the W-terminated WC-type WC(0001) / fcc Rh(111) junction (listed from the bottom up, matched at 13:16 surface cells, strained by up to 1.2%, each crystal's close-packed rows turned from the last one's by 14°) was studied in r2SCAN (remark: an idealized interface; a lower structure may exist), where its net Bader charge per area of the lower WC equals 5.4 e/nm² and its net Bader charge per area of the upper Rh equals -5.4 e/nm².
Within ωB97M-V//ωB97X-D3(BJ), the GeBr⁺ + F + 2e⁻ channel in electron ionization of gaseous GeFBr (remark: not checked against measurements) is found to have a thermochemical threshold energy at 0 K of 12.63 eV.
the reaction MoCp(CO)3* → Mo(CO)3* + (Cp)* on Mo(110) was studied in harmonic transition-state theory on RPBE//rev-vdW-DF2 (remark: DFT didn't follow the whole path), where its log10 of the forward rate constant in s⁻¹ (200 °C) equals -17.1, its log10 of the forward rate constant in s⁻¹ (300 °C) equals -11.8, its log10 of the forward rate constant in s⁻¹ (400 °C) equals -8.1 and its log10 of the backward rate constant in s⁻¹ (300 °C, per site at unit coverages) equals -7.4.
The point defect Va_Al in wurtzite aluminium nitride (charge -2, spin 1/2, about Cs symmetry, nucleus: Al with 4 N at 1.80 to 1.93 Å, 3.76 Å from the atom with the most spin, mean of 4 alike) was studied in DD-PBE0 on HSE06 geometries (remark: the isotropic part lacks core polarization), where its isotropic ²⁷Al hyperfine coupling a equals -1.29 MHz and its axial ²⁷Al hyperfine coupling b (A∥ = a + 2b) equals 0.33 MHz.